Calculated properties

| Compound | Space group | Theory | r2SCAN λep at a hole doping of 0.05 h⁺/atom | r2SCAN ωln for hole doping of 0.05 per atom [meV] | Superconducting critical temperature Tc at a hole doping of 0.05 per atom (anisotropic theory, r2SCAN) [K] | Superconducting critical temperature Tc at a hole concentration of 0.05 per atom in r2SCAN [K] |
|---|---|---|---|---|---|---|
| monoclinic HgAg₂SiTe₃Se | Cm, No. 8 | r2SCAN meta-GGA | 0.335 | 5.4 | 0.0 | 0.0 |
| rhombohedral InZnAsTe | R3m, No. 160 | r2SCAN meta-GGA | 0.192 | 11.1 | 0.0 | 0.0 |
| chalcopyrite SnMgP₂ | - | r2SCAN meta-GGA | 0.273 | 15.2 | 0.0 | 0.0 |
| B3 AlAs | - | r2SCAN meta-GGA | 0.294 | 20.2 | 0.0 | 0.0 |
| Ag2GeTe2Se | Cmc21 | r2SCAN meta-GGA | 0.314 | 5.2 | 0.0 | 0.0 |
| tetragonal In₃Hg₂Ag₃Te₈ | P4̄, No. 81 | r2SCAN meta-GGA | 0.161 | 5.2 | 0.0 | 0.0 |
| orthorhombic SnMgAsP | I2₁2₁2₁, No. 24 | r2SCAN meta-GGA | 0.289 | 12.8 | 0.0 | 0.0 |
| Ag3AsSe4 | Pmn21 | r2SCAN meta-GGA | 0.307 | 8.1 | 0.0 | 0.0 |
| monoclinic CdAg₂GeTe₃Se | Cm, No. 8 | r2SCAN meta-GGA | 0.239 | 6.0 | 0.0 | 0.0 |
| tetragonal HfCu₄Te₄ | I4̄2m, No. 121 | r2SCAN meta-GGA | 0.251 | 11.1 | 0.0 | 0.0 |
| monoclinic SnHgCu₂Se₃S | Cm, No. 8 | r2SCAN meta-GGA | 0.117 | 9.3 | 0.0 | 0.0 |
| rhombohedral Al₄C₃ | - | r2SCAN meta-GGA | 0.223 | 34.9 | 0.0 | 0.0 |